Simulation summary

When the gas-phase dissociation GaF2I⁻ → GaF2 + I⁻ is calculated with ωB97M-V//ωB97X-D3(BJ) (remark: not checked against measurements), the D(0 K) is 1.85 eV.

When the gas-phase dissociative electron attachment e⁻ + AcOEt → CH3CHOC(O)CH3 + H⁻ (parent molecule: ethyl acetate) is calculated with ωB97M-V//ωB97X-D3(BJ) (remark: not checked against measurements), the thermochemical onset at 0 K is 3.34 eV.

When an extra Cl atom in amorphous Ti37Al27C36 (in one cell, at the highest saddle of the easiest endless path, with nearby atoms Al 2.35, Al 2.44, Ti 2.46, Ti 2.47, Ti 2.86 Å away, without zero-point energy) is calculated with RPBE on rescaled r2SCAN geometries (remark: not checked against measurements; a site's energy may be too low, if the glass itself settled; a most stable site has a host atom moved to another place, and a lower one may have been missed; for H in metallic glasses such barriers are mostly above the measured ones; a learned potential made the glass), the E_a for diffusion is 1.94 eV.

We ran LC-ωPBE-D3(BJ)/SMD//B3LYP-D4 on the aqueous reaction H2O + H14Si9 (SMILES [SiH2]1[SiH]2[SiH2][SiH]3[SiH2][SiH]1[SiH2][SiH]3[SiH2]2) → H16OSi9 (SMILES O[SiH]1[SiH2][SiH]2[SiH2][SiH2][SiH2][SiH]([SiH2]1)[SiH2]2) (undissociated molecules at 1 mol/L in pure water, no explicit solvent) (remark: checked against only a few measurements) and found that its G(products) − G(reactants) at 25 °C is -30.2 kJ mol⁻¹.

We ran rev-vdW-DF2 on an adlayer of NiCp on Ni/Si-terminated NiSi(010) (axes b < a < c) (1.16 nm² cell) (remark: not checked against measurements; the surface itself rearranges) and found that its average formation energy per adsorbate with respect to solid Ni, CH4 gas and H2 gas, 3.5 adsorbates/nm² is 4.52 eV.

When RhH(PF3)4* dissociation into RhH(PF3)3* and PF3* on Rh(111) is calculated with r2SCAN+rVV10//rev-vdW-DF2 (remark: the same calculation in rev-vdW-DF2 missed its lab check; no saddle was found on the path; the slab's lower magnetic state isn't used), the apparent activation energy along the proposed path, relative to the reactant in the gas phase is -2.22 eV.

We ran r2SCAN + T-matrix and Boltzmann transport on a substitutional Sc impurity in diamond (carbon) (charge +1, defect conc. 1E20 cm-3, w/o free-carrier scattering) (remark: this method missed its lab check on dopants that give free carriers; rough, as its electronic state depends on the k-points) and found that its relative lowering of the 300 K lattice thermal conductivity is 80 % and its increase in inverse thermal conductivity at 300 K is 1.7 m K/kW.

We ran LAK on hexagonal Lu5In3 (P6_3/mcm, no. 193) (after r2SCAN structural relaxation) (remark: a lower, magnetic state may exist) and found that its ⟨v_F⟩ is 2.31 ×10⁵ m/s.

When the gas-phase dissociative ionization e⁻ + Si(NHSiMe3) → Si⁺ + NHSiMe3 + 2 e⁻ is calculated with B2GP-PLYP-D3(BJ)//ωB97X-D3(BJ) (remark: not checked against measurements), the thermochemical onset at 0 K is 12.62 eV.

We ran r2SCAN+rVV10//rev-vdW-DF2 on the reaction Rh(C2H4)2Cp(g) + SiHCl3(g) + 3/2 H2(g) → RhSi(s) + CpH(g) + 2 C2H4(g) + 3 HCl(g) (remark: this method missed its lab check, putting depositions too far uphill) and found that its reaction energy from total electronic energies is 1.14 eV, its thermodynamic driving force as ΔG of reaction at 200 °C, each gas at 1 bar is -0.74 eV, its thermodynamic driving force as ΔG of reaction at 300 °C, each gas at 1 bar is -1.13 eV and its thermodynamic driving force as ΔG of reaction at 400 °C, each gas at 1 bar is -1.50 eV.

We ran optB88-vdW//rev-vdW-DF2 on CH3N(CH3)CHCHN(CH3)CH3(a) → CH3N(CH3)CHCN(CH3)CH3(a) + H(a) on the Co(0001) facet (remark: not checked against measurements) and found that its ΔE_rxn (species adsorbed separately) is -0.29 eV.

We ran CCSD(T)//PBE0-D3(BJ) on the gas-phase reaction SiI2(CH3)2 → SiI2CH2 + CH4 (remark: not checked against measurements) and found that its molar reaction enthalpy at 298 K is 232.7 kJ mol⁻¹.

We ran HSE06 on r2SCAN+rVV10 geometries on wurtzite AlN with 8.33% In on the cation sublattice (ε = -1% (biaxial), (0001) film, Al44In4N48 SQS supercell, collective wurtzite-to-wurtzite inversion via the layered-hexagonal geometry) and found that its calculated E_g (at the transition state) is 4.29 eV.

We ran r2SCAN+rVV10 on tetragonal (P42/nmc) HfO2 with Y on 12.5% of the cation sites and compensating vacancies on 3.12% of the O sites, with the dopants filling adjacent cation planes in turn, normal to the polar phase's a axis (relaxed lattice, Hf28Y4O62 simulation cell) (remark: not checked against measurements; the tetragonal cell is distorted, and is tetragonal only on average) and found that its mean optical dielectric constant is 4.62.

When the etch step Cl2(g) → Cl (held as an anion, near the surface but with no covalent bond to it) + Cl (on the site's own Si and its neighbour Ge), with the surface's Si-Ge parted (the first reaction of Cl2 near the Si-Ge back bond of (*Ge)(*GeCl)(*Si)SiCl) on Si0.5Ge0.5(100)-(2×1) with one Cl per dimer atom (1.22 nm^2 surface supercell) is calculated with transition-state theory on rev-vdW-DF2//r2SCAN+rVV10 (remark: r2SCAN+rVV10 missed its lab check on barriers; another bond may react more easily; one random arrangement of the alloy), the log10 of the pseudo-first-order rate constant in s⁻¹ per free site, from the gas at 1 Torr and 25 °C is -2.5, the log10 of the pseudo-first-order rate constant in s⁻¹ per free site, from the gas at 1 Torr and 250 °C is -0.4, the log10 of the pseudo-first-order rate constant in s⁻¹ per free site, from the gas at 1 Torr and 600 °C is 0.9, the log10 of the kinetic constant in s⁻¹ for the adsorbed molecule passing over the barrier at 25 °C is 4.4 and the log10 of the kinetic constant in s⁻¹ for the adsorbed molecule passing over the barrier at 250 °C is 7.5.

When CHCHO* dissociation into HCO* and CH* on Mo(111) is calculated with harmonic transition-state theory on r2SCAN+rVV10//rev-vdW-DF2 (remark: the same calculation in rev-vdW-DF2 missed its lab check on barriers), the lg(k_fwd/s⁻¹) at 200 °C is 6.1, the lg(k_fwd/s⁻¹) at 300 °C is 7.2, the lg(k_fwd/s⁻¹) at 400 °C is 8.0 and the log10(k_rev/s⁻¹) at 300 °C, per site at unit coverages is 8.8.